Calculated properties

| formula | space group | system | method | volume [Å³/atom] |
|---|---|---|---|---|
| CsSrH2F | P4/mmm, no. 123 | at p = 1 GPa | PET-MAD-S 1.6 (machine-learned potential) | 21.5 |
| Mg4SSe3 | Pm-3m, no. 221 | +1.6% [110] uniaxial strain | PBEsol | 19.7 |
| Ga2PSb | R3m, no. 160 | +1.2% [0001] uniaxial strain | PBEsol | 24.4 |
| Ga6Se5S | P3m1 | - | r²SCAN+D3(BJ) | 24.0 |